Calculations on a slab model of the orthorhombic Pca21 Hf₀.₅Zr₀.₅O₂ (100) surface (free-standing, 6 cation layers) (polar axis c, Hf and Zr in alternate planes, 1×2 cell, bare, doped with 1 La for Hf and 1 interstitial H per 51 Å² cell, dopants in the second cation layer at the face with the lower vacuum level before doping) with r2SCAN on r2SCAN+rVV10 geometries (remark: not checked against measurements; includes a move of the H to the surface) yield a ΔE_sol (host + hexagonal La₂O₃ + H₂O → doped host + monoclinic HfO₂) of -0.319 eV per La and a doping-induced change in the vacuum-level step (face with the higher undoped vacuum level minus face with the lower) of 0.74 eV.